HSE06 gives NaBGeO$_4$ (space group I-4) a calculated E$_g$ of 6.5 eV.
HSE06 gives Ca4Bi4O8IBr3 (space group Cm) an average volume per atom of 21 Å³/atom.
PBEsol+DMFT gives L12 Ni$_3$Mn (space group Pm-3m) a largest lasting magnetic moment of any d shell in the paramagnetic regime of 3.442 μ_B and a max. d-shell μ$_{inst}$ of 3.622 μ_B.
HSE06 predicts that the point defect Gd$_{Y}$ (site 2 of 2) in Y$_6$As$_5$S (space group C2/m) (1 of 18 replaced) (remark: doubtful: it includes the strain energy of another functional's geometry) has a substitution energy of 0.2 eV.
AM05 gives Zn$_3$Hg$_2$Se$_3$Te$_2$(11-20) surface (space group R3m) (slab thickness = 6.3 Å) (remark: doubtful: it includes the strain energy of another functional's geometry) a γ$_{surf}$ of 0.3 J m-2.
vdW-DF2 gives Zr$_6$NO$_2$ (space group Pnnm) a density of states within about 0.4 eV of the Fermi energy of 0.607 states/eV per atom.
optB88-vdW gives Mg2Cu4SiGeS6Se2 (space group Cm) a calculated E$_g$ of 1.0 eV.
PBEsol predicts that Cu$_2$PtCo(110) surface (space group P4mm) (slab thickness = 5.6 Å) has a density of states within about 0.2 eV of the Fermi energy of 1.047 states/eV per atom, a spin polarization around the Fermi energy of -63.30 % and a maximum site-projected spin moment of 1.921 μ_B.
LDA predicts that the (101) surface of Sc5Co4Pd (space group P4/mmm) (9.1 Å film) has an electron work function of 3.1 eV.
PBEsol+DMFT gives the point defect Ru$_{W}$ in 2H-tungsten(IV) telluride (space group P6$_3$/mmc) (x_Ru = 12.5%) a largest lasting magnetic moment of any d shell in the paramagnetic regime of 0.000 μ_B and a max. d-shell μ$_{inst}$ of 1.385 μ_B.
HSE06 predicts that a neutral Au-on-Sb antisite (site 3 of 3) in Au5Sb3 (space group Pmm2) (32-atom cell) (remark: doubtful) has a density of states within about 0.4 eV of the Fermi energy of 0.272 states/eV per atom.
HSE06 gives the (11-20) surface of Mg4CdTe5 (space group R3m) (6.8 Å film) a calculated E$_g$ of 2.9 eV.
r2SCAN predicts that the point defect Ni$_{Ag}$ in HgAgRbSe$_2$ (space group C2/m) (1 of 6 replaced) has a substitution energy of 0.6 eV.
r2SCAN gives InSc$_2$Mg(110) surface (space group Pmmm) (slab thickness = 7.7 Å) a density of states within about 0.2 eV of the Fermi energy of 1.197 states/eV per atom.
PBEsol predicts that a neutral Na vacancy in NaLi4NBr2 (space group R-3m) (32-atom cell, from the pure elements) has a formation energy E$_f$ of 1.4 eV.
r2SCAN predicts that Y substituting for La in La2Ni9Si (space group Cmmm) (1 in 6) has a substitution energy of -0.4 eV.
r2SCAN predicts that AlTiN$_2$(11-20) surface (space group R-3m) (slab thickness = 7.2 Å) has a density of states within about 0.2 eV of the Fermi energy of 0.379 states/eV per atom.
r2SCAN gives the neutral point defect Cu$_{i}$ in Zn$_5$CdSeTe$_5$ (space group P3m1) (relative to the pure elements, supercell of 36 atoms) a formation energy E$_f$ of 2.5 eV.
r2SCAN+SOC gives a neutral Ir vacancy (next to 10 Ir and 2 V) in VIr8 (space group I4/mmm) (27-atom cell, V-rich) (remark: doubtful: it includes the strain energy of another functional's geometry) a formation energy E$_f$ of 2.2 eV.
r2SCAN gives the point defect Sb$_{Ta}$ in NbTaSi$_3$C$_5$ (space group P3m1) (1 of 4 replaced) a density of states within about 0.4 eV of the Fermi energy of 0.281 states/eV per atom.
HSE06 gives Al$_3$In$_4$As$_6$Sb (space group Cm) a calculated largest eigenvalue gap in the neighborhood of the Fermi level of 0.835 eV and a calculated occupied-unoccupied gap of 0.835 eV.
Stillinger-Weber (force field) gives Zn$_2$HgTe$_3$(010) surface (space group Imm2) (slab thickness = 19.7 Å) a γ$_{surf}$ of 0.7 J m-2.
r2SCAN predicts that the point defect Sn$_{Sb}$ (next to 2 Ga and 2 In) in Ga$_4$InP$_2$Sb$_3$ (space group Cm) (1 of 9 replaced) has a substitution energy of 0.6 eV.
rVV10 predicts that a two-dimensional crystal of Te$_2$Se (space group P6$_3$mc) (1-layer slab) (remark: doubtful) has an electron affinity (EA) of 5.2 eV.